Simulation summary

At the HSE06 level, scandium(III) selenide (Sc2Se3) (space group C2/c, No. 15) shows a calculated band gap of 1.38 eV. In experiments on Sc2Se3 (Fddd), the band gap is 2.13 eV.
At the HSEsol level, RbInSbH (space group P3m1, No. 156) shows a calculated band gap of 1.17 eV.